DFT results

trigonal WTi7N8 (P-3m1), neutral oxygen in an interstitial position, 32-atom cell, chemical potentials of the pure elements by RPBE (remark: doubtful: it includes the strain energy of another functional's geometry) => energy of formation 2.08 eV
SnGeSi6 (P-42m), neutral Ge vacancy, 32-atom cell, from the pure elements by vdW-DF-cx (remark: doubtful: it includes the strain energy of another functional's geometry) => energy of formation 2.04 eV
monoclinic BGSe (Pc), neutral lithium in an interstitial position, 24-atom cell, chemical potentials of the pure elements by DFT-PBEsol (remark: doubtful) => energy of formation -0.69 eV
trigonal HfSn2S5Se (P3m1), neutral tin self-interstitial, 36-atom cell, chemical potentials of the pure elements by r2SCAN+rVV10 (remark: doubtful: it includes the strain energy of another functional's geometry) => energy of formation 0.72 eV
rhombohedral In2Ga2PAs3 (R3m), neutral gallium-on-indium antisite (next to 3 As and 1 P), 32-atom cell, chemical potentials of the pure elements by PBE+D3 (remark: doubtful: it includes the strain energy of another functional's geometry) => energy of formation -0.30 eV
trigonal GeSi4C (P3m1), neutral germanium vacancy, 24-atom cell, chemical potentials of the pure elements by DFT-r2SCAN => energy of formation 2.49 eV
W3MoO12 (P4), neutral W vacancy (site 3 of 3), 32-atom cell, from the pure elements by DFT-r2SCAN (remark: doubtful: it includes the strain energy of another functional's geometry) => energy of formation 18.28 eV
monoclinic Pt8GeSi3 (C2/m), neutral germanium-on-platinum antisite (next to 2 Ge, 6 Pt and 2 Si), 24-atom cell, chemical potentials of the pure elements by DFT-r2SCAN => energy of formation 2.63 eV
rhombohedral NbSiC2 (R3m), neutral silicon vacancy, 28-atom cell, chemical potentials of the pure elements by DFT-r2SCAN => energy of formation 3.25 eV
tetragonal Ga4AlAs5 (I-4), neutral arsenic vacancy (next to 4 Ga), 40-atom cell, chemical potentials of the pure elements by rSCAN (remark: doubtful: it includes the strain energy of another functional's geometry) => energy of formation 3.97 eV
trigonal Ge3Si (P3m1), neutral germanium vacancy (site 5 of 6), 32-atom host supercell, Ge-rich regime by DFT-PBEsol (remark: doubtful) => energy of formation 2.18 eV
A15 niobium stannide, neutral niobium-on-tin antisite, 32-atom host supercell, Sn-rich regime by DFT-r2SCAN => energy of formation 0.67 eV